Calculated properties

Task: estimate the rMS-RPBEl result for monoclinic Au1 Sb1 Se3 Sr1 (space group No. 11).
Answer: density of states within about 0.4 eV of the Fermi level 0.088 states/eV per atom

Task: estimate the rMS-RPBEl result for a neutral vacant Se site (Va_Se) (4-fold site) in cubic Co4 In1 Se8 (space group No. 216) (supercell of 26 atoms).
Answer: density of states within about 0.4 eV of the Fermi level 0.507 states/eV per atom

Q: What does r2SCAN+D3(BJ) give for P substituting for S (next to 3 W) in W3VS6Se2 (space group Imm2) (1 in 12)?
A: The density of states within about 0.4 eV of the Fermi level is 0.406 states/eV per atom.

Q: What does HSEsol give for a neutral Zr antisite on the Bi site (Zr_Bi) in hexagonal Bi1 C2 Zn1 Zr4 (space group No. 187) (supercell of 32 atoms)?
A: The density of states within about 0.4 eV of the Fermi level is 0.511 states/eV per atom.

Q: What does vdW-DF3-opt1 give for Ir3Rh3TiAl (space group Fmmm)?
A: The density of states within about 0.4 eV of the Fermi level is 0.822 states/eV per atom.

Task: estimate the DFT-r2SCAN result for a neutral vacant Al site (Va_Al) in cubic Al1 Ir7 (space group No. 225) (supercell of 32 atoms) (remark: doubtful).
Answer: density of states within about 0.4 eV of the Fermi level 0.750 states/eV per atom

Task: estimate the DFT-r2SCAN result for Zn-site Ga (Ga_Zn) (next to 1 Ni and 2 Zn) in orthorhombic La2 Ni1 Zn3 (space group No. 25) (1 in every 12 substituted).
Answer: density of states within about 0.4 eV of the Fermi level 0.811 states/eV per atom

Q: What does r2SCAN+D3(BJ) give for a neutral vacant As site (Va_As) in cubic As1 Se3 Y4 (space group No. 221) (supercell of 32 atoms)?
A: The density of states within about 0.4 eV of the Fermi level is 0.470 states/eV per atom.

Q: What does vdW-DF3-opt2 give for CaPtGeSi2 (space group I4mm)?
A: The density of states within about 0.4 eV of the Fermi level is 0.287 states/eV per atom.

Task: estimate the DFT-r2SCAN result for Ge-site Ag (Ag_Ge) in tetragonal WGe2 (tungsten digermanide) (space group No. 139) (1 in every 18 substituted).
Answer: density of states within about 0.4 eV of the Fermi level 0.315 states/eV per atom

Task: estimate the DFT (LDA) result for a neutral vacant Si site (Va_Si) (site 2 of 2) in rhombohedral Ge3 Si2 Sn3 (space group No. 160) (supercell of 32 atoms) (remark: doubtful: a label or description may not fit the structure that was computed).
Answer: density of states within about 0.4 eV of the Fermi level 0.244 states/eV per atom

Task: estimate the rev-vdW-DF2 result for Nb-site Bi (Bi_Nb) (6-fold site) in monoclinic Nb2 S7 Te1 W2 (space group No. 8) (1 in every 8 substituted) (remark: doubtful: the cells may differ in a second way, such as a distortion that only some of them made, so their differences needn't come from the stated change).
Answer: density of states within about 0.4 eV of the Fermi level 0.393 states/eV per atom

Q: What does DFT-r2SCAN give for As-site Sn (Sn_As) (site 2 of 2) in monoclinic As3 Sc8 Se4 (space group No. 12) (1 in every 6 substituted)?
A: The density of states within about 0.4 eV of the Fermi level is 0.463 states/eV per atom.

Q: What does DFT-r2SCAN give for Ti substituting for Ta in Ta4AlGe (space group P4/mcc) (1 in 16)?
A: The density of states within about 0.4 eV of the Fermi level is 0.561 states/eV per atom.

Task: estimate the HSE12s result for Ti-site W (W_Ti) in hexagonal Ge1 N1 Ti2 (space group No. 194) (1 in every 16 substituted).
Answer: density of states within about 0.4 eV of the Fermi level 0.442 states/eV per atom

Q: What does rVV10 give for Al substituting for Mo (site 1 of 3) in Mo3VS3Se5 (space group P3m1) (1 in 9)?
A: The density of states within about 0.4 eV of the Fermi level is 0.408 states/eV per atom, the spin polarisation near the Fermi level is -12.90 %, the net spin moment of the cell is 2.081 μB and the largest spin moment on one atom is 0.767 μB.